{"compound": "Al0.25Ga0.75N(0001) with an overlayer of Al2O3", "system": "N atom (bonded to 2 Al at 1.88 to 1.90 Å and 2 Ga at 1.95 to 1.98 Å; 1.0 Å into the Al0.25Ga0.75N from the interface at the N face (000-1) of Al0.25Ga0.75N) in a stack", "method": "HSE", "remark": "one small model of the interface; the glass has partly ordered", "intrinsic-atomic-orbital (IAO) charge of N (ground state) [e]": -0.97}
{"compound": "nitrided Si(001)/SiO2 stack", "system": "N atom (bonded to 3 Si at 1.73 to 1.76 Å; 3.7 Å from the defect's centre; 0.3 Å into the amorphous SiO2 from the interface) at a regular Si-Si bond with added 2 F (charge 0; 1.3 Å into the Si from the interface) in a stack", "method": "HSE", "remark": "one small model of the interface", "intrinsic-atomic-orbital (IAO) charge of N (ground state) [e]": -1.12}